Relaxed structures from a DFT study of interstitial H near the interface of nitrided SiO2 on 4H-SiC(11-20)

They can include metastable forms and reference structures, such as a clean host or a free molecule. Learned potentials proposed many of the starting structures, and made any amorphous part.

A periodic cell (C68H5N12O60Si107, charge -1), relaxed in r2SCAN:
252
Lattice="10.6618 0 0 0 10.0772 0 0.2082 1.0451 27.3764" pbc="T T T"
Si 2.632 0.168 0.591
C 2.719 2.13 0.558
Si 0.943 2.88 0.633
Si 8.013 0.404 0.72
Si 9.943 5.385 0.686
Si 6.191 7.816 0.706
C 6.3 9.691 0.7
Si 6.261 2.854 0.78
Si 4.582 5.286 0.772
Si 0.936 7.84 0.765
N 1.002 9.604 0.847
N 7.847 2.154 0.91
N 0.87 4.643 0.85
N 6.207 4.606 0.895
N 4.618 7.037 0.905
N 10.009 7.136 0.897
C 0.037 2.128 2.131
C 8.93 4.669 2.128
C 7.201 7.173 2.148
C 3.615 9.66 2.124
Si 0.072 0.239 2.168
Si 5.372 0.264 2.199
C 5.343 2.147 2.244
Si 3.577 2.744 2.199
Si 8.907 2.778 2.177
C 3.578 4.642 2.215
Si 1.815 5.273 2.2
Si 7.16 5.285 2.196
C 1.871 7.154 2.217
Si 3.642 7.753 2.206
Si 8.977 7.801 2.178
C 8.959 9.702 2.153
Si 2.716 0.22 3.71
Si 8.066 0.249 3.734
C 2.69 2.119 3.725
Si 0.914 2.753 3.722
C 0.931 4.646 3.745
Si 9.817 5.284 3.728
C 9.826 7.186 3.747
Si 6.295 7.8 3.732
C 0.935 9.688 3.737
C 6.283 9.692 3.728
C 8.06 2.152 3.75
Si 6.267 2.768 3.764
C 6.281 4.662 3.756
Si 4.49 5.275 3.759
C 4.514 7.177 3.762
Si 0.954 7.795 3.752
Si 0.058 0.241 5.284
Si 5.392 0.241 5.277
C 0.047 2.135 5.274
C 5.379 2.136 5.289
Si 3.596 2.752 5.277
Si 8.935 2.763 5.292
C 3.601 4.642 5.285
C 8.936 4.653 5.273
Si 1.823 5.274 5.284
Si 7.161 5.285 5.29
C 1.838 7.172 5.283
C 7.172 7.179 5.273
Si 3.618 7.798 5.289
Si 8.947 7.802 5.287
C 3.611 9.688 5.263
C 8.942 9.691 5.277
C 2.715 2.135 6.821
C 8.046 2.139 6.829
Si 0.938 2.758 6.82
Si 6.268 2.763 6.829
C 0.939 4.647 6.818
C 6.273 4.652 6.823
Si 4.494 5.278 6.823
Si 9.828 5.282 6.82
C 4.502 7.176 6.822
C 9.834 7.177 6.819
Si 0.949 7.799 6.821
Si 6.279 7.801 6.816
C 0.944 9.688 6.824
C 6.274 9.69 6.816
Si 2.72 10.319 6.818
Si 8.053 10.322 6.824
C 1.839 7.175 8.346
C 7.17 7.178 8.345
C 5.38 2.139 8.358
C 10.713 2.135 8.358
Si 3.603 2.761 8.372
Si 8.936 2.76 8.374
C 3.606 4.65 8.352
C 8.939 4.649 8.357
Si 1.83 5.279 8.357
Si 7.164 5.284 8.361
Si 3.615 7.801 8.363
Si 8.946 7.799 8.36
C 3.608 9.692 8.359
C 8.942 9.689 8.361
Si 5.386 10.322 8.362
Si 10.719 10.319 8.375
C 2.713 2.138 9.918
C 8.045 2.137 9.912
Si 0.934 2.755 9.908
Si 6.266 2.764 9.901
C 0.94 4.644 9.886
C 6.276 4.654 9.891
Si 4.5 5.283 9.889
Si 9.827 5.276 9.904
C 4.511 7.181 9.891
C 9.84 7.172 9.887
Si 0.957 7.797 9.889
Si 6.287 7.803 9.89
C 0.946 9.687 9.92
C 6.276 9.692 9.894
Si 2.724 10.32 9.917
Si 8.054 10.32 9.91
C 5.384 2.148 11.43
C 10.71 2.13 11.442
C 8.93 4.642 11.447
C 3.625 4.66 11.413
Si 1.838 5.269 11.42
Si 7.157 5.286 11.436
C 1.853 7.178 11.399
C 7.181 7.185 11.413
Si 3.636 7.804 11.443
Si 8.966 7.799 11.432
C 8.937 9.692 11.447
Si 5.399 10.326 11.443
Si 8.924 2.747 11.471
Si 3.595 2.768 11.476
C 3.61 9.702 11.458
Si 10.715 10.311 11.48
C 8.024 2.124 13.042
Si 0.904 2.726 13.019
Si 6.251 2.761 12.997
C 0.94 4.626 12.958
C 6.277 4.655 12.996
Si 4.501 5.303 12.97
Si 9.853 5.281 12.969
C 4.563 7.181 12.981
C 9.893 7.169 12.957
Si 0.998 7.791 12.963
Si 6.323 7.804 12.984
C 6.292 9.699 12.996
Si 2.699 10.339 13.019
Si 8.068 10.296 13.03
C 2.68 2.151 13.071
C 0.942 9.68 13.067
N 3.515 4.645 14.247
N 2.013 7.11 14.206
N 10.576 2.005 14.32
N 5.234 2.13 14.274
N 7.34 7.135 14.261
Si 1.92 5.379 14.381
N 9.009 9.572 14.36
Si 5.317 10.436 14.439
Si 8.994 2.762 14.545
Si 3.677 2.92 14.518
Si 7.23 5.378 14.457
Si 3.602 7.793 14.478
Si 8.947 7.804 14.452
C 3.62 9.666 14.477
C 9.002 4.662 14.564
Si 10.599 10.33 14.566
H 3.112 9.999 15.395
O 6.355 4.97 15.749
O 0.953 5.13 15.669
O 6.131 10.026 15.744
H 8.409 2.248 15.802
O 9.66 7.079 15.757
O 4.203 7.175 15.808
Si 10.037 5.47 15.927
O 3.223 2.751 16.073
O 0.445 9.907 16.074
O 3.538 5.249 17.072
Si 6.002 9.664 17.316
Si 3.227 3.748 17.416
O 9.812 4.944 17.439
Si 6.657 5.12 17.351
Si 4.288 6.824 17.426
H 7.897 5.84 17.467
O 5.001 8.493 17.649
O 7.551 9.336 17.659
Si 0.479 9.953 17.717
O 6.729 3.58 17.884
O 5.682 1.013 18.042
O 1.765 3.572 18.078
O 5.608 6.081 18.078
O 0.301 1.411 18.165
O 1.894 9.418 18.278
O 4.247 3.111 18.521
O 9.964 9.119 18.472
Si 5.737 2.516 18.613
O 3.143 7.15 18.56
Si 0.912 2.618 19.029
Si 9.972 4.986 19.044
Si 8.431 9.29 18.985
Si 2.705 8.472 19.327
O 0.493 6.029 19.409
O 10.327 3.501 19.58
O 7.881 8.033 19.844
O 8.655 5.498 19.872
O 8.246 10.624 19.902
O 3.925 9.286 20.019
O 6.291 2.402 20.14
O 1.839 2.088 20.247
O 1.733 8.013 20.573
Si 0.683 6.824 20.805
Si 8.442 6.852 20.765
Si 7.168 1.264 20.881
O 9.891 7.374 21.286
Si 4.556 9.763 21.414
O 6.123 10.192 21.394
Si 2.342 1.8 21.732
O 3.723 0.996 21.85
O 1.079 5.755 21.973
O 7.463 6.586 22.022
O 8.028 1.992 22.066
O 1.15 0.965 22.469
O 4.333 8.571 22.495
O 2.631 3.138 22.617
O 9.667 4.151 22.64
Si 8.32 3.279 23.005
O 6.983 4.204 22.963
Si 0.184 5.161 23.182
Si 6.834 5.786 23.286
O 5.303 6.304 23.56
Si 4.948 7.886 23.81
O 10.196 6.361 24.023
O 6.404 8.531 24.039
Si 1.018 10.822 24.06
Si 2.307 3.363 24.183
O 1.182 4.5 24.263
O 10.135 10.69 24.45
O 8.601 2.771 24.532
O 1.905 9.565 24.514
O 7.683 5.985 24.668
O 1.656 2.027 24.824
O 7.555 10.523 25.024
O 3.593 3.732 25.082
Si 9.085 6.655 25.128
O 4.02 8.233 25.113
O 8.883 8.257 25.07
Si 8.895 1.328 25.18
Si 7.426 8.932 25.192
Si 2.856 9.167 25.755
Si 4.037 3.99 26.608
O 9.506 6.116 26.6
O 6.886 8.398 26.615
O 3.393 10.487 26.608
O 9.166 1.332 26.772
O 5.591 3.474 26.828
H 0.406 3.614 26.777
O 4.108 5.619 26.839
O 1.898 8.365 26.793
H 5.968 11.082 27.186

A periodic cell (C68H5N12O60Si107, charge +1), relaxed in r2SCAN:
252
Lattice="10.6618 0 0 0 10.0772 0 0.2082 1.0451 27.3764" pbc="T T T"
Si 2.631 0.174 0.605
C 2.72 2.134 0.561
Si 0.945 2.883 0.637
Si 8.008 0.399 0.733
Si 9.948 5.388 0.682
Si 6.188 7.819 0.714
C 6.296 9.69 0.701
Si 6.264 2.854 0.779
N 0.872 4.647 0.848
Si 4.583 5.288 0.778
Si 0.927 7.845 0.773
N 1 9.609 0.848
N 7.851 2.151 0.902
N 6.209 4.608 0.892
N 4.615 7.041 0.904
N 10.001 7.138 0.894
C 0.038 2.13 2.131
C 8.93 4.669 2.119
C 7.2 7.173 2.149
C 3.614 9.662 2.129
Si 0.072 0.242 2.172
Si 5.371 0.266 2.202
C 5.345 2.149 2.242
Si 3.581 2.748 2.204
Si 8.909 2.778 2.174
C 3.579 4.644 2.218
Si 1.816 5.276 2.202
Si 7.16 5.286 2.196
C 1.869 7.156 2.217
Si 3.64 7.755 2.209
Si 8.974 7.801 2.18
C 8.959 9.702 2.157
Si 2.717 0.222 3.713
Si 8.067 0.251 3.735
C 2.692 2.121 3.727
C 8.062 2.153 3.748
Si 0.917 2.755 3.722
C 0.933 4.648 3.746
Si 9.819 5.285 3.724
C 9.827 7.186 3.747
Si 6.295 7.801 3.732
C 0.936 9.689 3.74
C 6.284 9.693 3.728
Si 6.27 2.77 3.762
C 6.283 4.663 3.757
Si 4.492 5.277 3.761
C 4.514 7.178 3.765
Si 0.954 7.797 3.754
Si 0.06 0.243 5.282
Si 5.393 0.242 5.272
C 0.05 2.136 5.276
C 5.381 2.137 5.288
Si 3.6 2.754 5.275
Si 8.939 2.764 5.287
C 3.603 4.644 5.29
C 8.938 4.654 5.272
Si 1.826 5.276 5.284
Si 7.163 5.286 5.288
C 1.84 7.173 5.287
C 7.174 7.18 5.275
Si 3.618 7.8 5.29
Si 8.948 7.803 5.284
C 3.613 9.689 5.265
C 8.944 9.691 5.278
C 2.718 2.136 6.822
C 8.05 2.14 6.829
Si 0.942 2.76 6.816
Si 6.272 2.764 6.822
C 0.942 4.648 6.824
C 6.275 4.653 6.827
Si 4.497 5.28 6.825
Si 9.831 5.283 6.815
C 4.504 7.176 6.83
C 9.836 7.177 6.821
Si 0.951 7.8 6.821
Si 6.28 7.802 6.812
C 0.948 9.688 6.827
C 6.278 9.69 6.813
Si 2.723 10.32 6.814
Si 8.056 10.323 6.817
C 7.173 7.178 8.348
Si 5.39 10.323 8.347
C 5.384 2.14 8.357
C 10.717 2.136 8.36
Si 3.608 2.762 8.363
Si 8.94 2.761 8.365
C 8.941 4.65 8.358
C 3.609 4.651 8.365
Si 1.833 5.281 8.358
Si 7.167 5.285 8.358
C 1.842 7.176 8.356
Si 3.617 7.802 8.364
Si 8.949 7.8 8.354
C 3.613 9.691 8.36
C 8.947 9.689 8.359
Si 10.723 10.32 8.368
C 2.717 2.138 9.916
C 8.048 2.138 9.911
Si 0.938 2.757 9.9
Si 6.271 2.766 9.888
C 0.943 4.646 9.899
C 6.277 4.655 9.901
Si 4.503 5.284 9.896
Si 9.828 5.277 9.895
C 4.514 7.181 9.907
C 9.844 7.173 9.891
Si 0.96 7.797 9.891
Si 6.291 7.804 9.882
C 0.952 9.686 9.922
C 6.283 9.691 9.88
Si 2.728 10.319 9.906
Si 8.061 10.321 9.896
C 10.712 2.132 11.443
C 5.388 2.152 11.425
C 8.93 4.643 11.446
C 3.625 4.66 11.44
Si 1.839 5.27 11.427
Si 7.157 5.289 11.435
C 1.856 7.177 11.42
C 7.185 7.185 11.417
Si 3.636 7.803 11.447
Si 8.972 7.802 11.423
C 8.947 9.693 11.442
Si 5.404 10.327 11.406
Si 8.927 2.749 11.457
Si 3.6 2.768 11.453
C 3.617 9.699 11.457
Si 10.724 10.311 11.468
C 6.3 9.696 12.95
C 2.675 2.147 13.046
C 8.026 2.127 13.04
Si 0.899 2.725 13.008
Si 6.26 2.774 12.975
C 0.939 4.628 12.981
C 6.271 4.664 13.026
Si 4.487 5.294 12.996
Si 9.852 5.285 12.951
C 4.562 7.175 13.021
C 9.899 7.172 12.963
Si 1.007 7.79 12.975
Si 6.327 7.802 12.969
Si 2.712 10.339 13.001
Si 8.076 10.301 13.003
C 0.959 9.678 13.075
N 10.583 2.007 14.328
N 5.237 2.146 14.261
N 3.503 4.633 14.325
N 2.025 7.11 14.256
N 7.33 7.147 14.278
Si 1.888 5.372 14.412
Si 8.945 7.819 14.433
N 9.014 9.583 14.354
Si 5.347 10.461 14.353
Si 8.996 2.764 14.53
Si 3.656 2.88 14.464
C 9.001 4.668 14.541
Si 7.251 5.39 14.46
Si 3.603 7.822 14.481
C 3.656 9.687 14.486
Si 10.604 10.333 14.541
H 3.146 10.051 15.388
O 6.338 10.11 15.581
O 0.923 5.156 15.738
H 8.42 2.277 15.804
O 6.492 4.983 15.843
O 9.633 7.107 15.763
Si 9.981 5.494 15.9
O 4.224 7.332 15.926
O 3.185 2.542 16.011
O 0.454 9.893 16.066
Si 6.396 10.039 17.148
O 4.194 4.718 17.183
Si 5.779 5.068 17.259
Si 3.383 3.333 17.42
O 9.527 5.028 17.399
Si 4.647 7.616 17.444
O 7.768 9.304 17.574
O 5.171 9.13 17.679
Si 0.57 9.968 17.679
O 6.501 1.423 17.776
O 5.893 6.604 17.842
O 0.403 1.422 18.138
O 1.948 3.562 18.102
O 1.985 9.426 18.235
O 6.452 4.02 18.287
O 4.284 2.498 18.496
O 3.455 7.339 18.497
O 10.107 9.113 18.543
Si 5.886 2.566 18.716
H 7.177 7.416 18.934
Si 8.574 9.285 18.945
Si 0.997 2.631 19.018
Si 9.904 4.971 18.959
O 0.403 6.061 19.28
Si 2.748 8.522 19.344
O 10.375 3.514 19.45
O 7.819 7.821 19.583
O 8.624 5.39 19.907
O 8.261 10.408 20.037
O 3.923 9.334 20.087
O 6.372 2.279 20.213
O 1.861 2.107 20.271
O 1.739 7.944 20.474
Si 0.617 6.823 20.695
Si 8.424 6.721 20.787
Si 7.207 1.148 21.009
O 9.812 7.474 21.097
Si 4.533 9.765 21.518
O 6.129 10.108 21.481
Si 2.352 1.825 21.773
O 3.75 1.034 21.903
O 0.943 5.76 21.862
O 7.413 6.593 22
O 8.074 1.925 22.127
O 1.163 0.971 22.472
O 4.28 8.541 22.535
O 2.63 3.178 22.618
O 9.672 4.105 22.628
O 7.002 4.195 22.919
Si 8.329 3.254 23.044
Si 10.816 5.162 23.156
Si 6.807 5.76 23.311
O 5.28 6.28 23.552
O 10.126 6.374 23.935
Si 4.92 7.861 23.857
O 6.38 8.506 24.042
Si 1.011 10.849 24.076
Si 2.306 3.411 24.193
O 1.212 4.588 24.214
O 10.122 10.705 24.43
O 1.923 9.608 24.518
O 8.587 2.779 24.569
O 7.675 5.969 24.659
O 1.608 2.089 24.806
O 8.861 8.256 25.035
O 7.543 10.521 24.982
O 3.592 3.752 25.084
Si 9.079 6.661 25.12
O 3.994 8.215 25.14
Si 8.884 1.317 25.196
Si 7.407 8.935 25.193
Si 2.844 9.18 25.779
Si 4.039 3.995 26.622
O 9.539 6.123 26.567
O 6.883 8.403 26.613
O 3.391 10.498 26.612
O 9.154 1.296 26.776
O 5.594 3.478 26.822
H 0.41 3.619 26.777
O 4.11 5.625 26.839
O 1.871 8.374 26.786
H 5.964 11.086 27.189

A periodic cell (C68H5N12O60Si107, net moment 1 μB), relaxed in r2SCAN:
252
Lattice="10.6618 0 0 0 10.0772 0 0.2082 1.0451 27.3764" pbc="T T T"
Si 2.634 0.174 0.595
C 2.723 2.134 0.557
Si 0.948 2.884 0.631
Si 8.016 0.403 0.724
Si 9.951 5.389 0.677
Si 6.196 7.819 0.707
C 6.303 9.692 0.698
Si 6.267 2.856 0.776
N 0.876 4.646 0.847
Si 4.587 5.289 0.772
Si 0.935 7.845 0.767
N 1.005 9.608 0.847
N 7.853 2.154 0.904
N 6.212 4.608 0.892
N 4.623 7.041 0.902
N 10.009 7.14 0.895
C 0.041 2.131 2.128
C 8.934 4.67 2.119
C 7.204 7.174 2.147
C 3.618 9.662 2.124
Si 0.075 0.242 2.167
Si 5.376 0.266 2.196
C 5.347 2.149 2.24
Si 3.582 2.747 2.197
Si 8.911 2.78 2.171
C 3.583 4.644 2.214
Si 1.819 5.276 2.198
Si 7.164 5.287 2.192
C 1.874 7.156 2.216
Si 3.645 7.756 2.204
Si 8.979 7.802 2.176
C 8.962 9.703 2.154
Si 2.72 0.221 3.707
Si 8.07 0.251 3.731
C 2.694 2.12 3.722
C 8.064 2.153 3.746
Si 0.919 2.754 3.718
C 0.935 4.647 3.743
Si 9.822 5.285 3.722
C 9.83 7.186 3.745
Si 6.298 7.801 3.728
C 0.939 9.689 3.736
C 6.286 9.693 3.724
Si 6.271 2.769 3.758
C 6.285 4.663 3.754
Si 4.494 5.277 3.757
C 4.517 7.178 3.761
Si 0.957 7.796 3.75
Si 0.061 0.241 5.279
Si 5.395 0.241 5.269
C 0.051 2.135 5.271
C 5.382 2.137 5.285
Si 3.6 2.753 5.271
Si 8.939 2.764 5.285
C 3.605 4.643 5.285
C 8.94 4.653 5.269
Si 1.827 5.275 5.28
Si 7.165 5.285 5.286
C 1.842 7.173 5.283
C 7.176 7.179 5.272
Si 3.621 7.799 5.286
Si 8.95 7.802 5.281
C 3.615 9.688 5.261
C 8.946 9.691 5.274
C 2.718 2.135 6.816
C 8.049 2.139 6.824
Si 0.941 2.758 6.813
Si 6.272 2.763 6.82
C 0.943 4.647 6.819
C 6.276 4.652 6.823
Si 4.498 5.278 6.821
Si 9.831 5.282 6.812
C 4.505 7.175 6.824
C 9.837 7.176 6.816
Si 0.952 7.798 6.817
Si 6.281 7.801 6.81
C 0.949 9.687 6.823
C 6.279 9.689 6.809
Si 2.724 10.318 6.811
Si 8.056 10.322 6.815
C 1.842 7.174 8.349
C 7.173 7.176 8.343
Si 5.39 10.321 8.346
C 5.383 2.138 8.352
C 10.716 2.134 8.355
Si 3.607 2.76 8.361
Si 8.939 2.759 8.364
C 3.609 4.649 8.358
C 8.941 4.648 8.354
Si 1.832 5.278 8.354
Si 7.166 5.283 8.357
Si 3.617 7.8 8.36
Si 8.949 7.798 8.351
C 3.612 9.69 8.355
C 8.947 9.688 8.354
Si 10.723 10.318 8.367
C 2.715 2.135 9.909
C 8.046 2.136 9.906
Si 0.935 2.753 9.899
Si 6.269 2.763 9.888
C 0.942 4.643 9.891
C 6.277 4.652 9.895
Si 4.502 5.281 9.892
Si 9.827 5.275 9.894
C 4.514 7.178 9.899
C 9.843 7.17 9.882
Si 0.959 7.795 9.886
Si 6.29 7.801 9.881
C 0.951 9.684 9.918
C 6.282 9.689 9.877
Si 2.727 10.316 9.905
Si 8.06 10.319 9.895
C 5.386 2.148 11.421
C 10.708 2.128 11.437
C 8.928 4.639 11.441
C 3.624 4.657 11.43
Si 1.837 5.267 11.422
Si 7.155 5.285 11.435
C 1.855 7.174 11.408
C 7.182 7.182 11.412
Si 3.636 7.799 11.443
Si 8.969 7.799 11.418
C 8.944 9.691 11.438
Si 5.403 10.323 11.41
Si 8.924 2.745 11.458
Si 3.596 2.765 11.452
C 3.616 9.696 11.451
Si 10.722 10.308 11.472
C 9.894 7.169 12.945
C 6.298 9.692 12.95
C 2.67 2.143 13.034
C 8.024 2.124 13.038
Si 0.895 2.721 13.005
Si 6.255 2.77 12.979
C 0.935 4.624 12.968
C 6.273 4.661 13.017
Si 4.488 5.288 12.992
Si 9.847 5.282 12.952
C 4.56 7.171 13.01
Si 1 7.787 12.964
Si 6.327 7.797 12.973
Si 2.71 10.336 13
Si 8.076 10.296 13.008
C 0.955 9.676 13.075
N 2.018 7.103 14.229
N 10.579 2.005 14.321
N 5.228 2.141 14.256
N 3.499 4.622 14.305
N 7.335 7.14 14.273
N 9.017 9.576 14.346
Si 1.892 5.367 14.399
Si 8.951 7.813 14.428
Si 5.351 10.454 14.369
Si 8.995 2.763 14.534
Si 3.645 2.87 14.466
C 9.001 4.666 14.544
Si 7.244 5.382 14.47
Si 3.591 7.82 14.47
C 3.654 9.685 14.477
Si 10.604 10.33 14.564
H 3.143 10.04 15.382
O 6.348 10.112 15.584
O 0.938 5.138 15.718
O 9.689 7.102 15.722
H 8.415 2.267 15.801
O 6.449 4.957 15.815
Si 10.001 5.486 15.907
O 4.177 7.315 15.899
O 3.138 2.511 15.992
O 0.439 9.907 16.088
O 4.128 4.673 17.112
Si 5.707 5.053 17.23
Si 6.372 10.024 17.167
Si 3.311 3.314 17.41
O 9.585 5.013 17.399
Si 4.595 7.603 17.429
H 8.043 6.923 17.488
O 5.115 9.12 17.618
O 7.757 9.368 17.608
Si 0.508 9.993 17.723
O 6.372 1.422 17.771
O 5.769 6.556 17.806
O 0.332 1.463 18.13
O 1.873 3.569 18.072
O 6.381 4.004 18.25
O 1.938 9.492 18.293
O 3.36 7.362 18.44
O 4.192 2.512 18.521
O 10.064 9.148 18.574
Si 5.802 2.573 18.721
Si 0.919 2.665 19.019
Si 9.876 5.034 18.988
Si 8.514 9.301 19.026
O 0.429 6.065 19.312
Si 2.72 8.536 19.346
O 10.319 3.558 19.481
O 7.866 8.057 19.828
O 8.607 5.516 19.886
O 8.264 10.616 19.949
O 3.945 9.309 20.06
O 6.288 2.338 20.228
O 1.8 2.144 20.267
O 1.767 7.936 20.511
Si 0.65 6.803 20.742
Si 8.42 6.876 20.77
Si 7.197 1.219 20.968
O 9.888 7.409 21.235
Si 4.557 9.781 21.474
O 6.141 10.155 21.457
Si 2.34 1.831 21.742
O 3.736 1.04 21.835
O 1.032 5.72 21.893
O 7.455 6.62 22.031
O 8.046 1.971 22.127
O 1.169 0.968 22.467
O 4.301 8.587 22.535
O 2.636 3.167 22.615
O 9.678 4.124 22.643
O 6.997 4.22 22.95
Si 8.325 3.284 23.043
Si 0.18 5.162 23.158
Si 6.835 5.798 23.296
O 5.299 6.309 23.559
Si 4.94 7.887 23.839
O 10.179 6.373 23.97
O 6.395 8.537 24.049
Si 1.02 10.843 24.065
Si 2.313 3.394 24.186
O 1.205 4.551 24.239
O 10.133 10.718 24.434
O 1.912 9.589 24.519
O 8.592 2.794 24.571
O 7.689 5.991 24.669
O 1.644 2.062 24.812
O 8.887 8.267 25.046
O 7.558 10.531 25.013
O 3.602 3.745 25.08
Si 9.097 6.667 25.113
O 4.011 8.227 25.134
Si 8.896 1.336 25.192
Si 7.431 8.941 25.193
Si 2.852 9.176 25.766
Si 4.044 3.995 26.611
O 9.537 6.127 26.575
O 6.904 8.402 26.616
O 3.394 10.496 26.609
O 9.173 1.317 26.778
O 5.597 3.476 26.823
H 0.411 3.619 26.773
O 4.113 5.623 26.838
O 1.889 8.371 26.79
H 5.972 11.084 27.183
